Computed values

According to r²SCAN, a substitutional nitrogen dopant next to a substitutional oxygen dopant in cubic carbon (C) (Fd-3m, no. 227) (charge 0, Cs symmetry, atom: the defect's O, with 2 C as neighbours) has a highest single-atom vibrational wavenumber with all other atoms frozen of 858 cm-1, a ν̃_E (intermediate-stiffness axis, all other atoms fixed) of 755 cm-1 and a lowest principal Einstein frequency of the atom with the rest of the lattice held fixed of 530 cm-1.

At the HSE level, aluminum replacing boron next to carbon replacing boron in h-boron nitride (P6$_{3}$/mmc, no. 194) (at the measured lattice, charge 0, C1 symmetry, atom: the defect's C, with 3 N as neighbours) shows a highest single-atom vibrational wavenumber with all other atoms frozen of 1189 cm-1.

According to r²SCAN, a carbon-on-silicon antisite defect next to oxygen replacing carbon in 4H-carborundum (P6$_{3}$mc, no. 186) (4H polytype, charge +1, Cs symmetry, atom: the defect's C, with 3 C as neighbours) has a highest single-atom vibrational wavenumber with all other atoms frozen of 783 cm-1, a ν̃_E (intermediate-stiffness axis, all other atoms fixed) of 776 cm-1 and a lowest principal Einstein frequency of the atom with the rest of the lattice held fixed of 471 cm-1.

According to PBEsol at r²SCAN's lattice, N on O's site next to Ta on Zr's site in monoclinic ZrO2 (P21/c) (charge -1, at a 4-fold site of O, C1 symmetry, atom: the defect's N, with 1 Ta, 3 Zr and 1 O as neighbours) has a highest single-atom vibrational wavenumber with all other atoms frozen of 611 cm-1.